formula & space group & system & method & remark & result \\
\hline
3C-silicon carbide & #216 & H interstitial adjacent to a Si vacancy defect (H_i–Vac_Si), 3C, Q = -1 e, C3v geometry & RPBE at r2SCAN's lattice & - & d(H–C) at the defect 1.101 Å \\
cubic diamond (carbon) & - & H interstitial adjacent to substitutional Be (H_i–Be_C), defect charge 0, Cs point symmetry & PBEsol at r2SCAN's lattice & may depend on the cell's size and k-points & d(H–C) at the defect 1.139 Å; d(Be–H) at the defect 1.244 Å \\